{"compound": "bare NiSi(010), in the setting Pnma, whose b is the shortest axis", "system": "surface Ni atom (bonded to 4 Si, and to Cl and Zr of the adsorbate; level with the adsorbate-free surface's top heavy atom; one of 2 alike) beside intact adsorbed ZrCl4, coverage 0.89 per nm²", "method": "RPBE ΔSCF on r²SCAN+rVV10 geometries", "remark": "its lab check passed, but had no case like this; the thin slab distorts; the surface is metastable, as it has a lower form; a bond of the surface opens", "core-level Ni 2p3/2 binding-energy shift (relative to the substrate's own line) [eV]": -0.95}